Relaxed structures from a DFT study of the aqueous cleavage of the In-O bond of InF2(H2O)-OIn(OH)2(H2O) (a cluster model of In2O3) by HCl; 3 further explicit waters, its parts already together

They can include metastable forms and fragments. Learned potentials proposed many of the starting structures.

An intermediate (1 Cl, 2 F, 13 H, 2 In and 8 O atoms, singlet), relaxed in B3LYP-D4 in a continuum of water:
26
pbc="F F F"
O 1.317 -1.247 -0.925
In 0.357 0.586 -1.256
O -0.381 2.398 -1.94
O 1.993 1.511 0.02
O -0.982 0.302 0.431
In -0.405 -0.219 2.439
O -1.09 -0.541 -2.711
F 0.069 -1.153 4.222
F 1.398 0.901 2.412
Cl -1.811 1.57 3.433
O 1.799 0.831 -3.078
O -2.188 -1.718 2.36
O 0.697 -1.898 1.448
H 1.002 -1.916 -1.551
H -1.026 2.738 -1.302
H 1.803 1.318 0.991
H 2.068 -0.014 -3.475
H -1.766 0.054 -3.078
H -1.657 0.999 0.451
H -1.584 -1.256 -2.277
H 2.011 2.478 -0.065
H 1.425 1.354 -3.806
H -2.836 -1.488 1.672
H -2.698 -1.774 3.186
H 1.508 -2.141 1.922
H 0.977 -1.674 0.476

The products' complex (1 Cl, 2 F, 13 H, 2 In and 8 O atoms, singlet), relaxed in B3LYP-D4 in a continuum of water:
26
pbc="F F F"
O 1.753 0.911 -0.965
In 2.061 -0.806 0.177
O 3.698 -2.033 0.015
O 0.553 -1.147 1.57
O 0.953 -2.046 -1.357
In -2.267 0.539 -0.985
O -0.541 1.733 -0.264
F -3.943 -0.656 -1.184
F -1.061 -0.728 -2.157
Cl -2.802 2.147 -2.768
O -3.415 1.864 0.53
O -1.826 -0.671 0.824
O 3.075 0.632 1.72
H 1.739 0.684 -1.907
H 4.38 -1.732 0.634
H 0.729 -0.672 2.396
H -2.271 -1.533 0.801
H 0.393 1.418 -0.591
H 0.659 -2.909 -1.023
H -0.611 2.675 -0.485
H -3.438 1.455 1.413
H -4.346 2.016 0.294
H -0.847 -0.85 1.11
H 0.127 -1.563 -1.671
H 3.398 0.179 2.517
H 3.849 1.094 1.356
